Computed values

- bcc W bicrystal with interstitial P at its Σ3 (111)[1-10] symmetric tilt boundary, GB coverage of one P atom per 0.17 nm², uniaxial strain along the GB normal at 0 K with no lateral strain, 30-site bicrystal supercell, shortest dimension 4.5 Å, 14 Å between GBs, zero strain at the solute-free bicrystal length, positive in tension: r²SCAN (remark: a rearranged structure's, as it has already given way in part) normal stress σ at a strain of 18% 24.8 GPa, normal stress σ at a strain of 21% 29.4 GPa, normal stress σ at a strain of 24% 30.7 GPa
- O-doped SiGe (F-43m, 6.25% of Si sites substituted, 1.5×10²¹ cm⁻³), ordered alloy, periodic array of neutral dopants, at the undoped r2SCAN lattice, site symmetry mm2, no spin-orbit coupling: LAK on r2SCAN geometries (remark: not checked against measurements; the host is distorted throughout the cell; another form is close in energy, and other methods may prefer it) shift of the valence band maximum on doping, referenced to the host atomic cores -0.173 eV, VBM spectral weight 72 %, atom-projected weight of O at the valence band edge EV 3.0 %, shift of the conduction band minimum on doping, referenced to the host atomic cores 0.304 eV, band-unfolding weight of the CBM state 78 %, fraction of the conduction band edge state on oxygen 2.8 %
- bare SnO2(110) in the rutile structure, ordered monolayer of the thiol C11H24OS (R-SH → RS* + H*, R = 11-hydroxyundecyl, H* on a surface anion), coverage 4.66 molecules nm⁻², 2 per surface cell: optB88-vdW on rev-vdW-DF2 geometries (remark: this kind of calculation missed its lab check; sensitive to the slab's thickness; such changes were mostly too negative; may be far off, as the layer closes the slab's gap) ΔΦ (vacuum level shift, no band bending) -1.84 eV
- monoclinic hafnium dioxide (#14), W_Hf-Lu_Hf pair, charge 0, spin 1/2, about C1 symmetry, nucleus: Lu with 7 O at 2.14 to 2.33 Å, part of the defect, 3.3 Å from the atom with the most spin: r2SCAN on HSE06 geometries (remark: the isotropic part lacks core polarization) Fermi contact hyperfine coupling of ¹⁷⁵Lu 30.3 MHz, anisotropic ¹⁷⁵Lu hyperfine constant b (A∥ = a + 2b) 1.38 MHz